α-cristobalite SiO2(101) with 4.9 single silanols per nm², band of the bend of OH bonded to Ga and Si (one mode per cell) at the reacting site after the step Ga-O-H* + HfCl4 → Ga-O-HfCl3* + HCl (earlier: GaMe3 binds at O-H and loses Me as CH4, then H2O replaces the grafted group's Me with OH, releasing CH4 (twice)), 1.6 nm² cell by rev-vdW-DF2 (remark: such values missed their lab check in r2SCAN+rVV10; the product may have lower forms) → vibrational frequency in the harmonic approximation 1002 cm-1